Calculations on Fe2PtNi9 in P4/mmm (+2% uniaxial strain along [100]) with PET-OMat-S (machine-learned potential) yield a volume of 11.4 Å³/atom.

Calculations on HgZnPI in Pmm2 ((001) in-plane biaxial strain of -2%) with DFT (LDA) yield a hole mass (harmonic mean over directions) of 0.314 m_e, an energy relative to the unstrained cell of 5.357 meV/atom and a mean in-plane stress, positive in tension of -1.610 GPa.

Calculations on BFN in I4/mmm with revTPSS yield a net moment of 0.50 μB/atom.

Calculations on Mn2TeSe in P3m1 with DFT-PBEsol yield a largest spin moment on one atom of 4.337 μB.

With LDA+U, we obtain for manganese chloride in C2/m ((001) in-plane biaxial strain of -3%) a net moment of 0.00 μB/atom.

With PBE0@PBE, we obtain for CaMgPt3O8 in R3m a theoretical band gap of 3.88 eV.

With DFT-PBE, we obtain for HfMg in P-6m2 an energy of formation of 0.15 eV/atom.

Calculations on Li2CdSiS4 in I-4 with DFT (r2SCAN) yield an elastic constant C33 of 60.82 GPa and an elastic constant C44 of 28.15 GPa.

With SevenNet-0 (machine-learned potential), we obtain for Cu3Au-type MnPt3 a shear modulus (Hill average) of 42.59 GPa, a Young's modulus (Hill average) of 120.1 GPa, an elastic constant C11 of 265.2 GPa, an elastic constant C12 of 200.9 GPa and an elastic constant C44 of 51.44 GPa.

With PW91, we obtain for BaSrScTaO6 in P4/nmm (remark: doubtful: it includes the strain energy of another functional's geometry) an energy relative to the F-43m order of -4.053 meV/atom.

With PET-OMAD-S (machine-learned potential), we obtain for TaNbGe in P3m1 an energy of formation of 0.05 eV/atom.

With DFT (r2SCAN), we obtain for Mg10Al3Tl in Cm a density of states within about 0.4 eV of the Fermi level of 0.343 states/eV per atom.